Simulation summary

With optPBE-vdW, we obtain for the Zr_Ti defect in magnesium hexafluorotitanate (MgTiF6) (R-3) (1 of 4 replaced) (remark: doubtful: it includes the strain energy of another functional's geometry) a substitution energy of -1.74 eV.